Computed values

With ωB97M-V//ωB97X-D3(BJ), we obtain for the gas-phase dissociative ionization e⁻ + Fe(cod) → Fe + cod⁺ + 2 e⁻ (cod: 1,5-cyclooctadiene) (remark: not checked against measurements; spin-contaminated) a thermochemical threshold at 0 K of 9.19 eV.
Calculations on the band of the antisymmetric deformation of CH3 bonded to C (mixed with the scissor of CH2 bonded to C and N; 3 modes per cell) at the reacting site after the step O-H* + (O)2Hf(NEtMe)2* → (O)3Hf(NEtMe)* + HNEtMe (earlier: Hf(NEtMe)4 binds at O-H and loses NEtMe as HNEtMe, then the grafted group loses NEtMe as HNEtMe to another O-H) on amorphous SiO₂ with a surface OH density of 4.1 nm⁻² (1.5 nm² cell) with r2SCAN+rVV10 (remark: one small patch, and a learned potential made the glass; the product may have lower forms) yield a portion of the band attributable to the stated motion of 54 %.
With DD-r2SCAN, we obtain for Cl on C's site next to P on C's site in 4H-SiC (P63mc) (in its lowest form at each charge) (remark: not checked against measurements) a trap level Et − Ev (0/-1) of 3.14 eV, a dε(0/-1)/dP, referenced to the VBM of 7 meV/GPa and a pressure derivative of the (0/-1) level depth below the conduction-band minimum of -4 meV/GPa.
Calculations on substitutional F on the O site in amorphous In-Zn-O (In:Zn = 1:3) (at an O site originally bonded to Zn at 1.92 Å, Zn at 2.15 Å, In at 2.17 Å, In at 2.43 Å) with DD-PBE0 (remark: a learned potential made the glass; not checked against measurements; one site in one model) yield a Fermi level, counted upwards from the conduction band minimum, at which the ion takes two electrons and parts into a neutral O vacancy and a distant ion (charge +1) of 0.53 eV.